Simulation summary

Compound  Space group  Case  Functional  Energy given off on taking up solid Sn [eV per Sn atom]  Mass that the first step takes up as Sn [%]  Energy given off on taking up solid Tl [eV per Tl atom]  Mass that the first step takes up as Tl [%]  Energy given off on taking up solid Zn [eV per Zn atom]  Mass that the first step takes up as Zn [%]
Sr2PtHg  Amm2  species: Cd Ga Ge Sn Tl Zn  r²SCAN+rVV10  1.33  10.4  0.55  17.9  0.65  5.7